Calculated properties

clean Mo(110), bis(ethylcyclopentadienyl)ruthenium adsorbed on a full inhibitor layer of acetylacetone (enol) (bound by Hacac → C5H7O2* + ½ H2; 3.3 per nm²), less one molecule per cell,, 1.54 nm² cell
functional: r2SCAN+rVV10
closest H···Mo contact, H of the molecule to Mo of the surface: 3.10 angstrom
z(Ru, precursor) − z(top heavy atom, undisturbed layer): 2.5 angstrom
net Bader charge of the adsorbed molecule: -0.01 e